Calculated properties

compound  symmetry  system  theory  remark  result
extra In atom in amorphous SiOₓ with x = 1.5  -  in the 0 charge state, mean over the most stable site of each cell  DD-PBE0 on r²SCAN geometries  not checked against measurements; the glass is a bond-switching model  solution energy (against a free In atom) -0.36 eV
amorphous Si3N4  -  one Ar atom, at one cell's lowest site, centred 2.28 Å from the nearest atom of the undisturbed glass, closest contact Ar to N 2.54 Å  rev-vdW-DF2 on r²SCAN+rVV10 geometries  not checked against measurements; a learned potential made the glass  solution energy (from the free gas, negative if bound) 2.39 eV
AlNTi$_2$  #194  substitutional Ru impurity at the Al site ($\mathrm{Ru_{Al}}$)  r2SCAN meta-GGA  not checked against measurements  solution energy (against bulk Ru and bulk Al) 0.53 eV
amorphous SiBCN with 8% H (modelled as Si28B24N54C8H10)  -  one HF molecule, at one cell's lowest site, centred 2.58 Å from the nearest atom of the undisturbed glass, closest contact H to N 1.60 Å  rev-vdW-DF2 on r²SCAN+rVV10 geometries  not checked against measurements; the glass is a bond-switching model; for the intact gas, which may also react with the glass  solution energy (from the free gas, negative if bound) -0.81 eV
Zn atom inserted into amorphous TaC  -  atom relaxed after insertion at the largest voids, unweighted mean over sites  PBEsol on r²SCAN geometries  not checked against measurements; a learned potential made the glass; the glass settled further at some sites  solution energy (against bulk Zn) -0.06 eV
hydrogen-free a-SiOC containing 9 at.% carbon (Si$_{42}$C$_{10}$O$_{64}$ cell)  -  one Xe atom, at the minimum-energy site of one simulation cell, centre 3.43 Å from the closest atom of the guest-free glass, closest contact Xe···O = 3.47 Å  rev-vdW-DF2 on r²SCAN+rVV10 geometries  not checked against measurements; the glass is a bond-switching model  solution energy (from the free gas, negative if bound) -0.37 eV
trinickel silicide  #221  H bound to the Ni vacancy, H adjacent to 5 Ni, relative to the vacancy-free host and H$_2$ gas, pure Ni as reservoir for the removed Ni  RPBE on rescaled r²SCAN geometries  not checked against measurements  solution energy (without zero-point energy) 1.09 eV; solution energy (with zero-point energy from r2SCAN) 1.13 eV
bond-switching model of amorphous SiO$_2$ at normal density  -  one Ne atom, at the minimum-energy site of one simulation cell, centre 3.09 Å from the closest atom of the guest-free glass, closest contact Ne···O = 3.09 Å  r²SCAN+rVV10  not checked against measurements; the glass is a bond-switching model  solution energy (from the free gas, negative if bound) -0.15 eV; zero-point correction to the solution energy 0.01 eV
tantalum carbide  #225  N bound to the Ta vacancy, 5 Ta adjacent to N, host C shifted off the ideal sites, including the cost of creating the vacancy, N supplied by NH$_3$ with H$_2$ evolution, pure Ta as reference for the removed atom  RPBE on rescaled r²SCAN geometries  not checked against measurements  solution energy (without zero-point energy) 5.57 eV; solution energy (with zero-point energy from r2SCAN) 5.15 eV
pentatitanium trisilicide  #193  substitutional Ru impurity at the Ti site ($\mathrm{Ru_{Ti}}$), energetically preferred inequivalent site, rich-limit μ set by the bulk elements or by vacancies forming spontaneously, secondary compounds excluded  optB86b-vdW on r²SCAN geometries  not checked against measurements  solution energy (Ti-rich, Ru from bulk Ru) 0.04 eV; solution energy (Si-rich, Ru from bulk Ru) -1.20 eV
nickel monoaluminide  #221  substitutional Zr impurity at the Al site ($\mathrm{Zr_{Al}}$), rich limits from the elemental reference phases or the onset of spontaneous vacancy formation, neglecting secondary compound phases  optB86b-vdW on r²SCAN geometries  not checked against measurements  solution energy (Ni-rich, Zr from bulk Zr) -0.32 eV; solution energy (Al-rich, Zr from bulk Zr) 0.74 eV
interstitial Ga impurity in hydrogenated silicon nitride dielectric (amorphous SiN:H, [H] = 20 at.%)  -  charge q = +1, E$_F$ − E$_{VBM}$ = E$_g$/2, mean of the per-cell minimum-energy sites  PBEsol on r²SCAN geometries  not checked against measurements; the glass is a bond-switching model; the guest binds to a flaw of the glass in some cells  solution energy (against bulk Ga) 1.11 eV; solution energy (against a free Ga atom) -1.95 eV
extra sodium atom in a low-density model of amorphous SiO$_2$  -  in the 0 charge state, mean over the most stable site of each cell  HSE06 on r²SCAN geometries  not checked against measurements; the glass is a bond-switching model; charge or spin leaves the guest in some cells  solution energy (against a free Na atom) -0.05 eV
RuSi  Pm-3m  H trapped at a vacancy of Si, H next to 2 Ru and 2 Si, including the vacancy's formation, H taken from H2 gas, removed Si referred to the pure element  r2SCAN meta-GGA  not checked against measurements  solution energy (without zero-point energy) 0.89 eV; solution energy (with zero-point energy) 0.93 eV
titanium disilicide  #70  Cl bound to the Ti vacancy, Cl with 4 Ti and 6 Si neighbors, one Si leaving its site to form the antisite Si_Ti, incl. vacancy formation, μ_Cl from Cl$_2$(g), μ_Ti from pure Ti  RPBE on rescaled r²SCAN geometries  not checked against measurements  solution energy (without zero-point energy) 5.02 eV; solution energy (with zero-point energy from r2SCAN) 5.05 eV
niobium  #229  one hydrogen atom captured by a single vacancy, H adjacent to 5 Nb, relative to the vacancy-free host and H$_2$ gas  r2SCAN meta-GGA  not checked against measurements  solution energy (without zero-point energy) 2.04 eV; solution energy (with zero-point energy) 2.05 eV